Computed values

1. Si(111), with one H on each top Si atom, etch step (*Si)3Si• + NF3(g) → (*Si)3SiF + NF2(g) (the dangling bond taking F from NF3), 1.15 nm² cell: r2SCAN+rVV10 Si-F distance at the transition state (a bond that the reaction forms) 2.58 Å, scissile F–N bond length in the transition structure 1.54 angstrom, lower bound for the imaginary wavenumber at the transition state 429 cm-1
2. IrF6 adsorbed on Ir(111) precovered with 15.5 Zn per nm², 1.03 nm² cell: rev-vdW-DF2 shortest Ir-Zn distance (adsorbate Ir, surface Zn) 2.49 angstrom, shortest F-Zn distance (adsorbate F, surface Zn) 2.12 angstrom, longest Ir-F bond length in the adsorbate 2.21 angstrom
3. an isolated pair of neutral Li and Zr atoms, lowest electronic state found, relative to the separate atoms: scalar-relativistic CCSD(T) (remark: not checked against measurements) interatomic potential energy U(r) at r = 0.8 Å 70.54 eV, interatomic potential energy U(r) at r = 0.9 Å 46.28 eV, interatomic potential energy U(r) at r = 1 Å 30.34 eV, interatomic potential energy U(r) at r = 1.1 Å 19.84 eV, interatomic potential energy U(r) at r = 1.2 Å 13.02 eV, interatomic potential energy U(r) at r = 1.3 Å 8.640 eV
4. AuGa in Pnma, r2SCAN structure, axes b < a < c: r2SCAN + Boltzmann transport with a constant mean free path (remark: this method missed its lab check; the bands' parts of the mean Hall coefficient nearly cancel, so unequal scattering could change even its sign; so anisotropic that a polycrystal's value can lie far from the mean) low-field Hall coefficient R_0 for H ∥ a at T = 295 K 0.630 ×10⁻¹⁰ m³/C, low-field ordinary Hall constant at 295 K for a field applied along the b direction (positive if hole-like) -0.909 ×10⁻¹⁰ m³/C, low-field ordinary Hall coefficient R_H at 295 K for B ∥ c -0.311 ×10⁻¹⁰ m³/C, ordinary R_H at 295 K (low-field limit, directional average, negative if electron-like) -0.197 ×10⁻¹⁰ m³/C
5. SiHCH3/C49-TiSi2(021) (Si-terminated, a < c < b): rev-vdW-DF2 total net Bader charge summed over the adsorbate atoms -0.10 e, work function change upon adsorption at one adsorbate per 1.36 nm² -0.46 eV, upper end of the adsorbate's harmonic vibrational spectrum 3038 cm-1
6. bare (0001) face of ruthenium, (cyclopentadienyl)tris(dimethylamido)hafnium adsorbed on a full inhibitor layer of ethanol (bound by EtOH → C2H5O* + ½ H2; 5.7 per nm²), 1.57 nm² cell: transition-state theory on r2SCAN+rVV10 (remark: not checked against measurements; with estimated vibrations) log10 of the rate constant for non-dissociative desorption in s⁻¹ at 150 °C 12.8
7. 2H-WSe2 (P63/mmc) with Nb on 2% of the W sites (3.2×10²⁰ cm⁻³), bulk layered crystal, periodic array of neutral dopants, at the undoped r2SCAN+rVV10 lattice, no spin-orbit coupling: r2SCAN on r2SCAN+rVV10 geometries (remark: not checked against measurements; the sampled k-points may miss some valleys) E_VBM − E_F of the pure host at equal hole concentration with a homogeneous compensating background charge 0.199 eV
8. a Si dangling bond (backed by three O) near the interface of SiO2 on Si(001) (model 2), 2.6 Å into the amorphous SiO2 from interface 1, total charge 0, reaction: Si• + HF → Si-F + H: r2SCAN+rVV10 (remark: one path at one site in one model; the released atom ends up bonded, not free; not checked against measurements) E_TS relative to neutral DB + HF(g) 0.34 eV, reaction energy from isolated reactants to isolated products -1.18 eV
9. titanium monosilicide (TiSi) in Pnma, orthorhombic, hop of a host Si atom into an adjacent Si vacancy, 3.42 Å jump with fractional vector 0.5, 0, -0.21: RPBE + a wind-force scattering model (remark: the same calculation in r2SCAN missed its lab check; may be far off, as the crystal has few carriers; its sign is often wrong in transition metals) electron-wind coefficient K = Z*_wind ρ for current along the jump (negative for a push along the electron flow) 93 micro-ohm cm
10. gas-phase dissociative electron attachment e⁻ + acac → CH3C(O)CHCO⁻ + CH3, parent molecule: the neutral radical of the acetylacetonato ligand: CCSD(T)//ωB97X-D3(BJ) (remark: not checked against measurements) E_th (thermochemical, 0 K) 0.51 eV
11. wurtzite AlN with O on 6.25% of the anion sites and compensating vacancies on 2.08% of the cation sites, (0001) film at -1% biaxial strain, Al47N45O3 cell: DFT-LDA (remark: the same calculation in r2SCAN+rVV10 missed its lab check) squared thickness-mode coupling factor k_t² 6.1 %
12. the gas-phase ion-pair formation e⁻ + SiI(NMe2)2 → SiI(NMe2)⁺ + NMe2⁻ + e⁻: r2SCAN-D4//ωB97X-D3(BJ) (remark: not checked against measurements) E_th (thermochemical, 0 K) 9.62 eV
13. aqueous Si–N hydrolysis of the Si(NHSiH3)2(OH)-NHSiH3 cluster model of SiN_x with water as the attacking species, 3 further explicit waters, in pure water, an alternative to the lowest path found, associative path: r2SCAN-D4/SMD//B3LYP-D4 (remark: this method missed its lab check; ωB97M-V's Si-N barriers are far below those from measured etch rates) Gibbs energy of activation at 25 °C taken as the largest increase from the reactants or any preceding minimum 93.0 kJ mol⁻¹
14. O-terminated TiN(111) with 1 ML O on the sites of the next N layer and H on 1/3 of the O atoms, HfCl4 adsorbed, 0.93 nm² cell: transition-state theory on rev-vdW-DF2//r2SCAN+rVV10 (remark: not checked against measurements; includes a surface proton's move) Arrhenius activation energy of molecular desorption at 250 °C 1.09 eV, log10 of the rate constant for non-dissociative desorption in s⁻¹ at 150 °C 5.1, log10 of the rate constant for non-dissociative desorption in s⁻¹ at 250 °C 7.6, log10 of the rate constant for non-dissociative desorption in s⁻¹ at 350 °C 9.2, log10 of the rate constant for non-dissociative desorption in s⁻¹ at 450 °C 10.4
15. α-cristobalite SiO2(101) with 2.4 OSiMe3 and 2.4 OH per nm², reaction O-H* + SiMe3(NMe2) → O-SiMe3* + HNMe2 (first ligand exchange), 1.63 nm² cell: r2SCAN+rVV10 zero-point vibrational contribution to the activation energy out of the adsorbed precursor state 0.03 eV, ΔZPE of the transition state relative to the separated reactants 0.04 eV, zero-point energy correction to the adsorption energy before reaction 0.00 eV, ZPE correction to the reaction energy, separated reactants → separated products 0.06 eV
16. bridged organosilica glass (SiCOH) with 25% CH2 and 75% O bridges (simulated as Si32C16O48H32), reaction Si-O + HBr → Si-Br + H-O of one molecule with one Si-O bond, at the bond with the lowest transition state found: PBE0-D3(BJ) on r2SCAN+rVV10 geometries (remark: barely checked against measurements; the glass is a bond-switching model; probably about 0.2 eV too low, to judge by coupled cluster on molecules; the attacked bond doesn't fully break) activation energy E_a from the lowest-energy pre-reaction state at the bond 1.08 eV
17. two-atom system of uncharged Si and Kr in free space, lowest electronic state found, the interaction energy over the bare nuclei's repulsion: scalar-relativistic r2SCAN (remark: not checked against measurements) ratio of the interatomic potential to the unscreened nuclear Coulomb repulsion at 0.2 Å 0.262, ratio of the interatomic potential to the unscreened nuclear Coulomb repulsion at 0.25 Å 0.204, ratio of the interatomic potential to the unscreened nuclear Coulomb repulsion at 0.3 Å 0.159, ratio of the interatomic potential to the unscreened nuclear Coulomb repulsion at 0.35 Å 0.126, ratio of the interatomic potential to the unscreened nuclear Coulomb repulsion at 0.4 Å 0.103, ratio of the interatomic potential to the unscreened nuclear Coulomb repulsion at 0.45 Å 0.0860
18. amorphous SiO2 with one OH group per six Si atoms (Si36O75H6 model), reaction Si-OH + H2 → Si-H + H2O of one molecule with one Si-OH bond, mean over 3 typical bonds: r2SCAN on r2SCAN+rVV10 geometries (remark: the same calculation in r2SCAN+rVV10 missed its lab check on reaction energies; the glass is a bond-switching model) E(reacted glass) + E(gas-phase by-product) − E(pristine glass) − E(gas-phase reactant) 1.12 eV
19. SiI2CH2CHCH2 on a NiSi(010) surface terminated by both Ni and Si atoms (indexed with b < a < c): RPBE//rev-vdW-DF2 (remark: the same calculation in rev-vdW-DF2 missed its lab check) formation energy referenced to gas-phase CH4, SiH4, HI and H2 0.62 eV
20. amorphous InGaZnO4 generated with a cooling rate of 270 K/ps, In atom (bonded to 5 O at 2.05 to 2.20 Å), defect-free, quenched sample 1: r2SCAN meta-GGA (remark: such values missed their lab check, which had only other elements; a learned potential made the glass; the sign means little, as η is near 1) C_Q (e²qQ/h) of ¹¹⁵In 182 MHz, electric-field-gradient (EFG) asymmetry η 0.93
21. beta-silicon nitride, substitutional manganese on the silicon site, charge -2, spin 5/2, about Cs symmetry, nucleus: Si with 4 N at 1.65 to 1.76 Å, 3.13 Å from the atom with the most spin, mean of 2 alike: HSE06 hybrid DFT spin-up minus spin-down electron count in the atom's Voronoi cell 0.014 electrons, spin-up minus spin-down s occupation in the atom's PAW sphere 0.002 electrons, p-orbital spin population in the atom's PAW sphere 0.004 electrons, N_d↑ − N_d↓ in the atom's PAW sphere 0.005 electrons
22. Co(CH2CHCH2)(CO)3 + N2H4 → Co(NH2NH)(CO)3 + CH3CHCH2 (gas-phase protonolysis): ωB97M-V//ωB97X-D3(BJ) (remark: this method missed its lab check on transition metals' reaction enthalpies) molar reaction enthalpy Δ_rH at T = 298 K 31.8 kJ mol⁻¹, ΔG_rxn (100 °C, 1 bar) 22.7 kJ mol⁻¹, ΔG_rxn (200 °C, 1 bar) 20.2 kJ mol⁻¹, ΔG_rxn (300 °C, 1 bar) 17.7 kJ mol⁻¹, ΔG_rxn (400 °C, 1 bar) 15.3 kJ mol⁻¹
23. acid hydrolysis of the Si–N bond of Si(NH2)2-NH in the Si(NH2)2NH(SiH2NH) ring (silicon nitride cluster model) with H3O⁺ in aqueous solution, 3 further explicit waters, etchant at 1 mol/L, associative path: PBE0-D3(BJ)/SMD//B3LYP-D4 (remark: this method missed its lab check) Gibbs free energy change from the separated reactants to the fourth intermediate (an adduct) at 25 °C -100.6 kJ mol⁻¹, ΔG(TS5, Si-N breaking) at 25 °C relative to separated reactants -94.8 kJ mol⁻¹, Gibbs free energy of the product complex relative to the separated reactants at 25 °C -164.2 kJ mol⁻¹
24. 4H-silicon carbide in P63mc, hexagonal, tungsten interstitial, 4H polytype, charge +3, spin 1/2, about Cs symmetry, nucleus: C with 4 Si at 1.83 to 1.90 Å, 3.94 Å from the atom with the most spin, mean of 2 alike: PBEsol on HSE06 geometries isotropic HFCC for ¹³C 15.2 MHz, axial component b of the carbon-13 hyperfine tensor (A∥ = a + 2b) 1.82 MHz, spin-up minus spin-down electron count in the atom's Voronoi cell 0.017 electrons
25. CH2CH* on Mo(110): optB88-vdW//rev-vdW-DF2 (remark: the same calculation in rev-vdW-DF2 missed its lab check; some starts fell apart, so it may be short-lived) ΔE_f [CH4(g)/H2(g) reference] 0.88 eV
26. 2×1-reconstructed clean Si(001), reaction GeH4(g) → GeH3* + H* (dissociative adsorption; GeH3 goes to the Ge atom and H to the Si atom) at the two atoms of one dimer (bare Si and bare Ge), 2.36 nm² cell: r2SCAN+rVV10 (remark: not checked against measurements) adsorption energy of the reactant before it reacts (negative values mean binding) -0.53 eV, ΔE_rxn from the separated reactants to the product -2.10 eV
27. single Bi impurity atom in fluorosilicate glass (FSG) (SiOF) with 7% F, charge -1, Fermi level at mid-gap, mean over cells' lowest sites: HSE06 on r2SCAN geometries (remark: not checked against measurements; the glass is a bond-switching model) solution energy with a gas-phase Bi atom as reference 3.28 eV
28. the gas-phase dissociative electron attachment e⁻ + tBuSH → CH3C(CH2)(CH3)SH + H⁻, parent molecule: tert-butanethiol: PBE0-D3(BJ)//ωB97X-D3(BJ) (remark: not checked against measurements) E_th (thermochemical, 0 K) 3.52 eV
29. the gas-phase dissociation ZrCl(OH)3⁺ → Zr(OH)3 + Cl⁺: ωB97M-V//ωB97X-D3(BJ) (remark: not checked against measurements; a structure keeps a stray imaginary mode) D(0 K) 7.69 eV
30. CH2NH* → CH2* + NH* on the Sc/Si-terminated ScSi(010) surface (lattice parameters c < a < b): rev-vdW-DF2 (remark: the program warned about an electronic state) C-N bond length in the transition state (breaking bond) 2.09 angstrom, absolute value of the transition-state imaginary frequency, frozen slab 643 cm-1, net Bader charge on the adsorbate in the activated complex -1.85 e, ΔZPE‡ (forward) -0.09 eV
31. N2* → 2 N* on the Si-terminated (10-12) surface of TaSi2: harmonic transition-state theory on RPBE//rev-vdW-DF2 log10(k_1/s⁻¹), forward step, T = 200 °C -1.8, log10(k_1/s⁻¹), forward step, T = 300 °C 0.5, log10(k_1/s⁻¹), forward step, T = 400 °C 2.2, log10 of the probability of reaction per surface impingement from the gas at 300 °C -15.5
32. amorphous HfO2 with 6.7 OH per nm², reaction [C4H10O3Si]H* + HfCp(NMe2)3 → [C4H10O3Si]Hf(C5H5)(NMe2)2* + HNMe2 (HfCp(NMe2)3 = (cyclopentadienyl)tris(dimethylamido)hafnium) at a full inhibitor layer of butyltrihydroxysilane (bound by Si(nBu)(OH)3 + OH* → SiC4H11O3* + H2O; 4.2 per nm²), 1.19 nm² cell: optB88-vdW//r2SCAN+rVV10 (remark: not checked against measurements; from a constrained structure, not a true saddle; one patch of a glass that a learned potential made; the reference layer relaxed to a lower form) ΔE_TS (vs. separated reactants) -0.47 eV, surface reaction barrier starting from the adsorbed state 0.63 eV